DFT results

[Boltzmann equation in PET-MAD, on a structure that the potential relaxed and DFT didn't] AgCl5Na4 (space group I4/m, No. 87), temperature: 250: orientationally averaged κ_ph at T = 250 K from the BTE with MLIP force constants = 1.81 W/m·K, lattice thermal conductivity along the most conductive direction at 250 K from the Boltzmann transport equation with a machine-learned potential = 2.21 W/m·K, smallest eigenvalue of κ_lat (ML potential, phonon BTE, T = 250 K) = 1.62 W/m·K, κ_L anisotropy (max/min) at 250 K from the phonon BTE with an ML potential = 1.37, average lattice thermal conductivity without isotope scattering at 250 K from the Boltzmann transport equation with a machine-learned interatomic potential = 1.82 W/m·K, MLIP-BTE average phonon linewidth normalized by frequency at 250 K = 5.1 %